Simulation summary

At the mBEEF level, CoRh2 [#164] shows a DOS near E_F (about ±0.2 eV) of 1.149 states/eV per atom, a DOS spin polarization near E_F of -18.61 % and a largest single-site spin moment (m_max) of 2.005 μ_B.

At the r²SCAN level, Fe4Ni7Pd [#2] shows a V/N of 11.4 Å³/atom.

According to r²SCAN+SOC, the neutral Y vacancy (V_Y) in PoY [#225] (32-atom cell) has a DOS near E_F (about ±0.4 eV) of 0.617 states/eV per atom.

According to r²SCAN, a substitutional Mn impurity at the Co site (Mn_Co) in C15 Co2Ti [#227] (1 in 16) (remark: doubtful: the average over energy may be far from the value at the Fermi level itself, and can even change the other way) has a DOS near E_F (about ±0.4 eV) of 1.288 states/eV per atom.